Calculated properties

r2SCAN meta-GGA predicts that Ba3Bi2O6 in I4/mmm has a magnetic moment of 0.00 μB per atom.
r²SCAN+rVV10 gives Ge3Mn5O12 in R3 a magnetic moment of 0.00 μB per atom.